[r2SCAN+U] CoNi₁₆O₃₂Si₇ (Cm): cell volume per atom = 10 Å³/atom
[r²SCAN] As₂C₃Hf₂Nb₂ (R3̄m): incompressibility = 197 GPa